We ran r2SCAN on YMg5Pd6 in Cmmm and found that its formation energy is -0.7 eV/atom.
When Mn3 Ta1 in P3m1 is calculated with PBEsol, the formation energy is -0.1 eV/atom.
We ran r2SCAN on Os1 Pb1 Sc2 in Fm-3m and found that its formation energy is -0.3 eV/atom.
We ran r2SCAN+rVV10 on bromine mononitrate (NO3Br) in P2_12_12_1 and found that its formation energy is -0.1 eV/atom.
We ran r2SCAN on Ba1 O3 Sb1 in R-3 and found that its formation energy is -2.2 eV/atom.
We ran r2SCAN on BaYAgSe3 in Cmcm and found that its formation energy is -1.8 eV/atom.
We ran B3LYP on O24 Pb7 Pt1 Zr8 in P1 and found that its formation energy is -2.6 eV/atom.
We ran r2SCAN on AgHg2AlS4 in I-42m and found that its formation energy is -0.6 eV/atom.
When Co1 Ni1 Sb6 in C2/m is calculated with r2SCAN, the formation energy is -0.1 eV/atom.
We ran r2SCAN on Li1 O3 Sc2 in Cmmm and found that its formation energy is -3.2 eV/atom.
When Ag1 Y2 Zn16 in R3m is calculated with r2SCAN, the formation energy is -0.3 eV/atom.
When Al1 Ca2 Pt4 Si3 in C222 (NM calculation) is calculated with r2SCAN, the formation energy is -1.1 eV/atom.
We ran HSE06 on Cs1 O8 Tm1 W2 in P-3m1 and found that its formation energy is -2.6 eV/atom.
When Cs1 O8 Sn4 in I4/m is calculated with r2SCAN, the formation energy is -1.8 eV/atom.
We ran r2SCAN on Si1 Ti2 in I4/mcm and found that its formation energy is -0.7 eV/atom.
When Al1 In2 Ti5 in I4/mmm is calculated with r2SCAN+rVV10, the formation energy is -0.3 eV/atom.
We ran r2SCAN on Li1 Ru6 Ta5 in Immm and found that its formation energy is -0.4 eV/atom.
When Ti3CN2 in Immm is calculated with r2SCAN, the formation energy is -1.7 eV/atom.
When Al6 O12 S1 Sr4 in I-43m is calculated with r2SCAN, the formation energy is -3.2 eV/atom.
We ran r2SCANh on As1 O48 Sr8 Ta15 in P1 and found that its formation energy is -3.2 eV/atom.
We ran r2SCAN on Fe6 Lu1 Sn6 in P6/mmm and found that its formation energy is -0.1 eV/atom.
We ran r2SCAN+rVV10 on Ni1 Sb2 Sm1 in P4/nmm and found that its formation energy is -0.8 eV/atom.
When stibioclaudetite (SbAsO3) is calculated with r2SCAN+rVV10, the formation energy is -1.4 eV/atom.
We ran vdW-DF3-opt2 on As1 Te2 Zr2 in R-3m and found that its formation energy is -1.0 eV/atom.
We ran r2SCAN on iron(III) molybdate (Fe2Mo3O12) in Pbcn and found that its formation energy is -2.0 eV/atom. Measurements on Fe2Mo3O12 (P21/c) find a formation enthalpy of -702 kcal/mol (298 K).
When LaPrS3 in Pnma is calculated with r2SCAN, the formation energy is -2.5 eV/atom.
When Pd1 Sr2 Zn1 in Amm2 is calculated with r2SCAN+rVV10, the formation energy is -0.4 eV/atom.
We ran r2SCAN on perovskite potassium zinc trifluoride in Pm-3m and found that its formation energy is -2.8 eV/atom.
When Li2 S4 Sn1 Zn1 in I-4 is calculated with r2SCAN, the formation energy is -1.1 eV/atom.
When C1 Hf3 Si1 in Cmcm is calculated with PBEsol, the formation energy is -0.9 eV/atom.
We ran r2SCAN+U on Ca3 Cr1 Fe12 O48 Ti16 in P1 and found that its formation energy is -2.7 eV/atom.
When Na2 O25 Ti12 in P1 is calculated with r2SCAN+U, the formation energy is -3.2 eV/atom.